DFT results

a free-standing (100) film of 8 cation layers cut from anatase (I41/amd) TiO2, 2×1 cell, with 4 × (O replaced by NH) on each face per 72 Å² cell
functional: LDA on r2SCAN+rVV10 geometries
remark: not checked against measurements; these methods wrongly put other TiO2 phases below rutile
energy relative to the bulk rutile (P42/mnm) phase and free NH3 and H2O at 0 K: 431.7 meV per cation
energy of the crystal that it was cut from relative to the bulk rutile (P42/mnm) phase: -35.8 meV per cation